First-principles data

Calculations on Ge substituting for Al in layered hexagonal AlN (space group P63/mmc) (1 in 16) with PBEsol (remark: doubtful: it includes the strain energy of another functional's geometry) yield an energy of substitution of 5.0 eV.
With PET-OMAD-S (machine-learned potential), we obtain for a Ga_{Pb} center in tetragonal PdPb2 (space group I4/mcm) (1 out of 16) an energy of substitution of -0.1 eV.
With PBE, we obtain for a vanadium substitutional on P in tetragonal GaPO4 (space group I-4) (1 out of 5) an energy of substitution of 0.0 eV.
Calculations on a Ga_{Zn} center in monoclinic Na2ZnGeO4 (space group C2/m) (1 out of 4) with PBE yield an energy of substitution of 0.3 eV.
With PET-OMat-S (machine-learned potential), we obtain for a Ga_{Ti} center in tausonite (SrTiO3) (1 out of 8) an energy of substitution of 5.2 eV.
With PBEsol, we obtain for Sn substituting for Al in In3Al3SbP2As3 (space group P31m) (1 in 9) (remark: doubtful) an energy of substitution of 1.2 eV.
With PET-OMAD-S (machine-learned potential), we obtain for Ga substituting for Sn in Si4Ge3Sn (space group R3m) (1 in 4) an energy of substitution of -0.3 eV.
Calculations on a Cd_{Li} center in orthorhombic LiZnSb (space group Pmmn) (+0.5% (100) epitaxial strain, dopant fraction 1/8) with vdW-DF-C09 (remark: doubtful: it includes the strain energy of another functional's geometry) yield an energy of substitution of 1.7 eV.
With PET-MAD-S 1.6 (machine-learned potential), we obtain for Ga substituting for Al in TiTaAlC (space group P-3m1) (1 in 8) an energy of substitution of -0.1 eV.
Calculations on a Sb_{Te} center (site 2 of 2) in trigonal InGa3Te2S2 (space group P3m1) (1 out of 8) with PBE+D3(BJ) (remark: doubtful) yield an energy of substitution of 1.2 eV.
Calculations on Li substituting for Au in W2AuAl5 (space group P4/mmm) (1 in 4) with PET-MAD-S 1.6 (machine-learned potential) yield an energy of substitution of -0.6 eV.
With PBEsol, we obtain for In substituting for Cd in zinc-blende CdTe (space group F-43m) (1 in 16) (remark: doubtful) an energy of substitution of 0.8 eV.
With PET-MAD-S 1.6 (machine-learned potential), we obtain for a Sn_{Ti} center in fcc Ti (1 out of 27) an energy of substitution of -1.5 eV.
Calculations on As substituting for Ge in GeSi3 (space group Fmm2) (1 in 8) with vdW-DF2 (remark: doubtful: it includes the strain energy of another functional's geometry) yield an energy of substitution of 0.5 eV.
Calculations on a Nb_{W} center (site 1 of 2) in trigonal WMoS3Se (space group P3m1) (1 out of 6) with MACE-MPA-0+D3(BJ) (machine-learned potential) yield an energy of substitution of -0.6 eV.
Calculations on a F_{S} center (site 2 of 3) in trigonal Mo2S3Se (space group P3m1) (1 out of 12) with PBEsol (remark: doubtful: it includes the strain energy of another functional's geometry) yield an energy of substitution of -0.2 eV.
Calculations on a P_{Ge} center in tetragonal Si3C2Ge (space group I-4m2) (1 out of 5) with PBEsol yield an energy of substitution of -0.7 eV.
Calculations on a Hf_{Ca} center in tetragonal CaBe2Ge2 (space group P4/nmm) (1 out of 8) with RPBE (remark: doubtful: it includes the strain energy of another functional's geometry) yield an energy of substitution of 1.5 eV.
Calculations on Pb substituting for V in MgVCrO4 (space group Imma) (1 in 4) with PBEsol yield an energy of substitution of 5.0 eV.
With PBEsol, we obtain for a N_{C} center in CaC2-type LaC2 (1 out of 16) an energy of substitution of -1.7 eV.
With PBE, we obtain for an Al_{Fe} center in monoclinic FeCoNi2B4 (space group Pm) (1 out of 4) (remark: doubtful: it includes the strain energy of another functional's geometry) an energy of substitution of 1.4 eV.
Calculations on a Zn_{Ga} center in tetragonal Pd5GaAs (space group P4/mmm) (1 out of 4) with PBEsol yield an energy of substitution of 0.5 eV.
With SevenNet-l3i5 (machine-learned potential), we obtain for an Ir_{Ru} center in hexagonal Co3Ru (space group P63/mmc) (1 out of 6) an energy of substitution of -0.1 eV.
With PET-MAD-S 1.6 (machine-learned potential), we obtain for S substituting for Se (site 1 of 3) in Hf2Se3Te (space group P3m1) (1 in 12) (remark: doubtful: it includes the strain energy of another functional's geometry) an energy of substitution of -0.3 eV.
With r2SCAN, we obtain for a Bi_{Sn} center in cubic Nb4Co4Sn3Pb (space group P-43m) (1 out of 6) (remark: doubtful: it includes the strain energy of another functional's geometry) an energy of substitution of 1.4 eV.
With r2SCAN+rVV10, we obtain for a Br_{S} center in hexagonal WMoS2Te2 (space group P-6m2) (-1.6% biaxial strain in the (0001) plane (indexed on the ordered cell), 1 in 8) an energy of substitution of 1.1 eV.
With PBE, we obtain for a S_{N} center (next to 3 In and 3 Sc) in trigonal Sc2InN3 (space group P-3m1) (1 out of 12) an energy of substitution of 1.4 eV.
Calculations on a Sb_{Bi} center in cubic IrInBi (space group F-43m) (1 out of 8) with SevenNet-l3i5 (machine-learned potential) yield an energy of substitution of -0.5 eV.
With r2SCAN+D3(BJ), we obtain for a N_{S} center (site 1 of 2) in trigonal Mo4S2Se5Te (space group P3m1) (1 out of 6) an energy of substitution of 2.0 eV.
Calculations on an As_{P} center in filled skutterudite LaOs4P12 (1 out of 24) with PBEsol yield an energy of substitution of 0.6 eV.
With PBE, we obtain for a Zn_{Sb} center (5-fold site) in a sheet of Sb2STe2 (1 out of 12) an energy of substitution of 0.3 eV.
With PBEsol, we obtain for Al substituting for Cd in zinc-blende CdSe (space group F-43m) (1 in 16) an energy of substitution of 0.3 eV.